compound, space group, method, remark, mixing energy relative to TaGa3 and TaAg3 in the I4/mmm structure [meV per atom]
Ag3Ga3Ta2, No. 115, rSCAN, doubtful: it includes the strain energy of another functional's geometry, 144.1